DFT results

crystal & space group & functional & remark & formation energy referenced to the C2/m phases of Sc₂InN₃ and Sc₂AlN₃ [meV per atom] \\
\hline
Sc₄AlInN₆ & C2 & r²SCAN+D3(BJ) & doubtful: it includes the strain energy of another functional's geometry & 19.52 \\